r2SCAN meta-GGA predicts that Mg₂HfZn₃ (P4/mmm) (remark: without LO-TO splitting) has a highest phonon wavenumber at q = 0 (without LO–TO splitting) of 241 cm⁻¹.
GGA-PBEsol predicts that niobium (Fddd) (remark: without LO-TO splitting) has a highest phonon wavenumber at q = 0 (without LO–TO splitting) of 229 cm⁻¹.
r2SCAN meta-GGA gives In₂Ga₄AlP₇ (Imm2) (uniaxial strain ∥ [100]: +2%, transverse dimensions constant) (remark: without LO-TO splitting) a highest phonon wavenumber at q = 0 (without LO–TO splitting) of 441 cm⁻¹.
PET-MAD-S 1.6 (machine-learned potential) gives In₅GaAsPSb₄ (Cm) (uniaxial strain ∥ [100]: +1%, transverse dimensions constant) (remark: without LO-TO splitting) a highest phonon wavenumber at q = 0 (without LO–TO splitting) of 287 cm⁻¹.
GGA-PBEsol gives Ta₂NiIrPt₂Zn₂ (C222) (under biaxial strain of -0.8% in the (001) plane) (remark: without LO-TO splitting) a highest phonon wavenumber at q = 0 (without LO–TO splitting) of 233 cm⁻¹.
HSE06 hybrid DFT gives Hf4NiAl (I422) (remark: without LO-TO splitting) a highest phonon wavenumber at q = 0 (without LO–TO splitting) of 338 cm⁻¹.
r2SCAN meta-GGA gives Gd₂BiO₂ (I4/mmm) (remark: without LO-TO splitting) a highest phonon wavenumber at q = 0 (without LO–TO splitting) of 508 cm⁻¹.
r2SCAN meta-GGA predicts that Sc2CuAgSn2S6 (Cm) (remark: without LO-TO splitting) has a highest phonon wavenumber at q = 0 (without LO–TO splitting) of 354 cm⁻¹.
GGA-PBEsol predicts that ScHfCu₄ (P4/mmm) (remark: without LO-TO splitting) has a highest phonon wavenumber at q = 0 (without LO–TO splitting) of 262 cm⁻¹.
DFT-LDA predicts that VPt₂Ga (Fm3̄m) (remark: without LO-TO splitting) has a highest phonon wavenumber at q = 0 (without LO–TO splitting) of 196 cm⁻¹.
PET-MAD-S 1.6+D3(BJ) (machine-learned potential) predicts that PtS₂Cl₂ (C2/m) (remark: without LO-TO splitting) has a highest phonon wavenumber at q = 0 (without LO–TO splitting) of 428 cm⁻¹.
rev-vdW-DF2 predicts that stannite copper zinc germanium sulfide (remark: without LO-TO splitting) has a highest phonon wavenumber at q = 0 (without LO–TO splitting) of 345 cm⁻¹.
PET-MAD-S 1.6 (machine-learned potential) predicts that Ti₃NbAl₂ (P3̄m1) (remark: without LO-TO splitting) has a highest phonon wavenumber at q = 0 (without LO–TO splitting) of 362 cm⁻¹.
r2SCAN meta-GGA gives AlAsO4 (P3121) (+0.75% biaxial strain in the (0001) plane) (remark: without LO-TO splitting) a highest phonon wavenumber at q = 0 (without LO–TO splitting) of 1026 cm⁻¹.
MACE-MPA-0 (machine-learned potential) predicts that Mg₂BeSe₃ (Cc) (in the unit cell of Mg₂BeS₃) (remark: without LO-TO splitting) has a highest phonon wavenumber at q = 0 (without LO–TO splitting) of 584 cm⁻¹.
DFT-LDA predicts that Ti₂VSi₃ (Amm2) (remark: without LO-TO splitting) has a highest phonon wavenumber at q = 0 (without LO–TO splitting) of 416 cm⁻¹.